Simulation summary

binary-encounter-Bethe (BEB) theory on Hartree-Fock orbitals with an ωB97M-V threshold gives gaseous Ta(CH2SiMe3)Cl4 (name: tetrachloro(trimethylsilylmethyl)tantalum) (remark: not checked against measurements) a total ionisation cross section σ_ion for 12 eV electrons of 0.226 Å², a total ionisation cross section σ_ion for 15 eV electrons of 2.64 Å², a total ionisation cross section σ_ion for 20 eV electrons of 9.87 Å², a total ionisation cross section σ_ion for 30 eV electrons of 19.8 Å², a total ionisation cross section σ_ion for 50 eV electrons of 27.9 Å² and a total ionisation cross section σ_ion for 70 eV electrons of 29.5 Å².

LAK on r2SCAN geometries predicts that an O atom (bonded to 1 In and 2 Zn; 3.80 Å from the defect) at interstitial H (charge +1; as a hydroxyl; nearest metals Zn at 2.3 Å, Zn at 2.5 Å, Zn at 2.5 Å, In at 2.6 Å and Zn at 2.7 Å) in amorphous In-Zn oxide (In:Zn = 1:2) (remark: such values missed their lab check; a learned potential made the glass) has an electric quadrupole coupling constant C_Q of the O-17 nucleus of 4.04 MHz.

r2SCAN on PBEsol geometries gives randomly placed Sb atoms on Ru sites in Ru (space group P63/mmc) (3.1 per 100 lattice sites) a Fermi-level DOS per atom of 0.76 states/(eV atom).

r2SCAN meta-GGA gives a Cr-for-Si substitution in sinoite (Si2N2O) (total magnetization (μB): 3 for q = -3, 4 for q = -4) (remark: one charge is never the lowest (negative U); the same atoms are lower as another defect; the spin is unsure; an unsure charge correction; one charge would lose its carrier to a band; such values missed their lab check) a luminescence band width at 0 K for capture of a hole by the defect with charge -4 of 0.54 eV.